Computed values

Crystal, Symmetry, Case, Theory, Remark, Result, experiment
monoclinic WTiO4, "P2_1, no. 4", "neutral titanium-on-tungsten antisite defect, 24-atom supercell, referenced to the pure elements", r²SCAN, -, energy of formation -4.18 eV, -
As2Se3, C2/m, "Mn substituting for As (6-fold site), 1 in 12", RS-DDH, doubtful, computed largest gap near EF 0.365 eV, undoped As2Se3 (amorphous): optical gap = 1.75 eV (approximate)
tetragonal gadolinium ditelluride(1 0 0) surface, "P4/nmm, no. 129", film thickness 11.0 Å, HSE, doubtful: it includes the strain energy of another functional's geometry, surface energy γ 0.50 J/m², -
orthorhombic potassium cyanide, "Pmmn, no. 59", "phosphorus-on-nitrogen substitution, 1 in every 8 substituted", HSE, -, lattice parameter along the a axis 4.320 Å; unit-cell parameter b 6.289 Å; lattice constant c 5.393 Å; average distance from the dopant atom to the nearest neighboring atom 1.575 Å; relative variation of the volume per atom 5.531 %, -
Sc3In5, Cmmm, "Al substituting for In (site 3 of 3), 1 in 20", GGA-PBEsol, -, "near-Fermi-level density of states (DOS, window half-width ≈ 0.4 eV) 0.629 states/eV per atom", -
tetragonal aluminum, "I4/mmm, no. 139", "substitutional indium impurity, 1 in every 36 substituted", HSE, -, ΔE_sub 0.74 eV, -
monoclinic LaIn2BiSe4, "P2/m, no. 10", "arsenic-on-selenium substitution (next to 2 Bi, 3 In and 1 La), 1 in every 16 substituted", HSE, doubtful, total spin magnetic moment of the cell 0.000 Bohr magnetons; maximum local spin moment 0.000 Bohr magnetons, -
La5Zn2Te, I4/mcm, -, HSE, -, "near-Fermi-level density of states (DOS, window half-width ≈ 0.4 eV) 0.839 states/eV per atom", -
trigonal Y3PS2, "P-3m1, no. 164", -, r²SCAN, -, lattice parameter along the a axis 3.946 Å; lattice constant c 9.659 Å; theoretical density 4.612 g/cm³; mean nearest-neighbour (NN) spacing 2.771 Å; shortest interatomic distance 2.767 Å, -
chalcopyrite CuBSe2, -, "platinum-on-copper substitution, 1 in every 10 substituted", SevenNet-0+D3(BJ) (machine-learned potential), -, ΔE_sub 0.15 eV, -
monoclinic HfZr2NbZn8, "Cm, no. 8", -, GGA-PBEsol, -, "near-Fermi-level density of states (DOS, window half-width ≈ 0.4 eV) 0.895 states/eV per atom", -
MgPd2Sb, Fm-3m, -, r²SCAN+SOC, -, volume per atom 17.1 Å3/atom, -
tetragonal LaRhGeO(1 0 0) surface, "P4/nmm, no. 129", film thickness 8.2 Å, GAM, doubtful: the gap is so narrow that the bands may be crossed or inverted, computed energy band gap 0.02 eV, -
KI2, C2/m, -, GGA-PBEsol, doubtful, unit-cell parameter b 5.162 Å; interaxial angle β in the conventional cell 110.4 degrees, -
rhombohedral La2FeZnO6, "R-3, no. 148", "neutral iron-on-lanthanum antisite defect, 40-atom supercell", r²SCAN, -, total spin magnetic moment of the cell 21 Bohr magnetons; maximum local spin moment 4.014 Bohr magnetons, -
tetragonal Cu3AsSe4, "I-42m, no. 121", -, GGA-PBEsol, -, "near-Fermi-level density of states (DOS, window half-width ≈ 0.4 eV) 0.398 states/eV per atom", -
NdPdPb2, Cmcm, -, PET-OMat-S (machine-learned potential), -, highest Γ-point phonon frequency of the simulation cell 180.4 1/cm, -
chalcopyrite silver aluminum sulfide, -, "titanium-on-aluminum substitution, 1 in every 8 substituted", GGA-PBEsol, -, computed largest gap near EF 1.536 eV; computed HOMO-LUMO energy gap ΔEHL 0.033 eV, "undoped AgAlS2 (chalcopyrite, I-42d): band gap = 3.13 eV"
monoclinic Ca2Cu7Al3, "P2/m, no. 10", "indium-on-aluminum substitution (next to 2 Al and 6 Cu), 1 in every 6 substituted", GGA-PBEsol, -, ΔE_sub 0.41 eV, -
tetragonal TiTa2NbC4, "P4mm, no. 99", "zirconium-on-tantalum substitution (site 1 of 2), 1 in every 8 substituted", optPBE-vdW, -, ΔE_sub -0.54 eV, -
cubic Ta3Pt, "Pm-3n, no. 223", "neutral oxygen interstitial defect, 32-atom supercell", r²SCAN, -, "near-Fermi-level density of states (DOS, window half-width ≈ 0.4 eV) 0.811 states/eV per atom", -
scheelite-type UGeO4(0 0 1) surface, -, film thickness 5.5 Å, r²SCAN, doubtful: the cell isn't fully relaxed, surface energy γ 0.94 J/m², -
SrB2S4, P2/m, "Te substituting for S (site 2 of 2), 1 in 16", GGA-PBEsol, -, ΔE_sub 1.71 eV, -
SrCa3Zn, Cm, "(010) surface, 8.2 Å film", r²SCAN, -, WF 2.73 eV, -